First-principles data

1. InTiSe2 in No. 166: DFT (r2SCAN) n(In 5s) per atom summed over filled states 1.5, occupied In 5s band center relative to the Fermi level -4.42 eV, n(In 5p) per atom summed over filled states 1.5, n(Ti 3d) per atom summed over filled states 2.8, occupied Ti 3d band center relative to the Fermi level -3.03 eV, n(Se 4p) per atom summed over filled states 4.5
2. Tl2InNpBr8 in P2/m: r2SCAN+U n(Np 6d) per atom summed over filled states 1.6, n(Np 5f) per atom summed over filled states 4.2, normalized first moment of the occupied Np 5f projected density of states about the VBM -0.43 eV, n(Br 4p) per atom summed over filled states 5.3, normalized first moment of the occupied Br 4p projected density of states about the VBM -2.28 eV
3. Pd8Cu2Ge in C2/m: DFT (r2SCAN) n(Ge 4p) per atom summed over filled states 2.5, occupied Ge 4p band center relative to the Fermi level -4.39 eV
4. Ca2RhZn in No. 38: DFT (r2SCAN) n(Rh 4d) per atom summed over filled states 9.0, occupied Rh 4d band center relative to the Fermi level -1.77 eV, n(Zn 3d) per atom summed over filled states 10, occupied Zn 3d band center relative to the Fermi level -7.32 eV